Calculated properties

[r²SCAN+U] Mg(VO)₂(PO₄)₂ [#12]: elastic constant (C11) = 152 GPa, elastic constant (C12) = 48.8 GPa, elastic constant (C13) = 100 GPa, elastic constant (C22) = 295 GPa, elastic constant (C23) = 37.7 GPa, elastic constant (C33) = 261 GPa
[DFT-r2SCAN] HfTiMnFe [F-43m]: wavelength (dip in reflectance) = 440 nm, reflectance (dip in reflectance) = 42 %
[DFT-r2SCAN] Ti2NbP2 [P4/mbm]: colour CIELAB (L*) = 76, colour CIELAB (a*) = 2, colour CIELAB (b*) = 4, colour CIELAB (C*) = 4
[r²SCAN+U] Zn₂NiPaO₆ [#15]: net magnetic moment = 0.10 μB per atom
[DFT-r2SCAN] platinum tetrafluoride (PtF₄) [#43]: bulk over shear modulus = 2.11, longitudinal sound speed = 3.12 km/s, transverse sound speed = 1.68 km/s, mean sound speed = 1.88 km/s, Debye temperature = 240 K, minimum lattice thermal conductivity = 0.66 W/(m K)
[r²SCAN+rVV10] Tl₂TeI₄Cl₂ [#12]: field gradient Vzz (Tl) = -4.26 ×10²¹ V/m², field gradient's asymmetry (Tl) = 0.88, field gradient Vzz (Te) = 21.3 ×10²¹ V/m², field gradient's asymmetry (Te) = 0.01, field gradient Vzz (I) = 52.1 ×10²¹ V/m², field gradient's asymmetry (I) = 0.14
[DFT-r2SCAN] Ta₂Fe₃Al [#194]: colour CIELAB (L*) = 80, colour CIELAB (a*) = 3, colour CIELAB (b*) = 1, colour CIELAB (C*) = 3
[DFT-r2SCAN] CoNi9Ge2 [P4/mmm]: interband ε2 (3 eV) = 11, interband ε2 (5 eV) = 6.7
[DFT-r2SCAN] HgPdRh₂O₆ [#65]: site moments (Pd) = -0.04 μB, site moments (Rh) = 0.32 μB
[r²SCAN+rVV10] tetragonal TlInSe2 [I4/mcm]: electron mass (in the ab plane) = 0.45 m_e, electron mass (along c) = 0.41 m_e
[r²SCAN shifted to the HSE06 gap + SOC] rock-salt cesium iodide: onset of direct absorption at 10 per μm = 5.21 eV, direct absorption at 589 nm = 0.00 per μm, efficiency of an ideal solar cell 0.5 μm thick by direct absorption = 0.0 %
[DFT-r2SCAN] RbSe2IO8 [C2/m]: electron mass (along b) = 0.30 m_e, electron mass (at 15° from the normal to the bc plane) = 2.0 m_e, electron mass (at 15° from c) = 20 m_e